Calculated properties

[r²SCAN+rVV10] Rb2PdI2Cl4 (space group I4/mmm): average QTAIM charge of Rb = 0.88 e, average QTAIM charge of Pd = 0.68 e, average QTAIM charge of I = -0.10 e, average QTAIM charge of Cl = -0.56 e
[r²SCAN] Ru2RhGa3 (space group Cmmm): average QTAIM charge of Ru = -0.59 e, average QTAIM charge of Rh = -0.65 e, average QTAIM charge of Ga = 0.61 e
[r²SCAN] NiRh3Zn2 (space group Cmmm): average QTAIM charge of Ni = 0.31 e, average QTAIM charge of Rh = -0.40 e, average QTAIM charge of Zn = 0.45 e
[r²SCAN] LiAuF5 (space group P-1): average QTAIM charge of Li = 0.92 e, average QTAIM charge of Au = 1.89 e, average QTAIM charge of F = -0.56 e
[r²SCAN] monoclinic BaTiSiO5 (space group C2/c): average QTAIM charge of Ba = 1.62 e, average QTAIM charge of Ti = 2.38 e, average QTAIM charge of Si = 3.30 e, average QTAIM charge of O = -1.46 e
[r²SCAN+rVV10] C12H15ClN2O5 (space group P-1): average QTAIM charge of C = 0.33 e, average QTAIM charge of H = 0.36 e, average QTAIM charge of O = -1.27 e, average QTAIM charge of N = -1.36 e, average QTAIM charge of Cl = -0.24 e
[r²SCAN] Ni9AlSb2 (space group P4/mmm): average QTAIM charge of Ni = -0.30 e, average QTAIM charge of Al = 1.96 e, average QTAIM charge of Sb = 0.36 e
[r²SCAN+rVV10] trigonal RhSCl (space group P3m1): average QTAIM charge of Rh = 0.68 e, average QTAIM charge of S = -0.22 e, average QTAIM charge of Cl = -0.47 e
[r²SCAN+U] CaLaFeSbO6 (space group P1): average QTAIM charge of Ca = 1.62 e, average QTAIM charge of La = 2.17 e, average QTAIM charge of Fe = 1.49 e, average QTAIM charge of Sb = 3.01 e, average QTAIM charge of O = -1.38 e
[r²SCAN] monoclinic CaRh2Bi2 (space group P21/m): average QTAIM charge of Ca = 1.45 e, average QTAIM charge of Rh = -0.78 e, average QTAIM charge of Bi = 0.06 e
[r²SCAN] SrCa5 (space group Cmmm): average QTAIM charge of Sr = 0.88 e, average QTAIM charge of Ca = -0.18 e
[r²SCAN] tetragonal U2SbO2 (space group I4/mmm): average QTAIM charge of U = 2.02 e, average QTAIM charge of Sb = -1.39 e, average QTAIM charge of O = -1.33 e
[r²SCAN] monoclinic Ca3Mg2Ga4 (space group C2/m): average QTAIM charge of Ca = 1.35 e, average QTAIM charge of Mg = 1.31 e, average QTAIM charge of Ga = -1.67 e
[r²SCAN] trigonal Ca3ScAl8 (space group P3m1): average QTAIM charge of Ca = 1.25 e, average QTAIM charge of Sc = 1.38 e, average QTAIM charge of Al = -0.64 e
[r²SCAN] Sc4CuC2Sb (space group P-6m2): average QTAIM charge of Sc = 1.64 e, average QTAIM charge of Cu = -1.13 e, average QTAIM charge of C = -2.22 e, average QTAIM charge of Sb = -0.99 e
[r²SCAN+rVV10] Cs3TlCa2Br9 (space group P-3m1): average QTAIM charge of Cs = 0.88 e, average QTAIM charge of Tl = 0.93 e, average QTAIM charge of Ca = 1.54 e, average QTAIM charge of Br = -0.74 e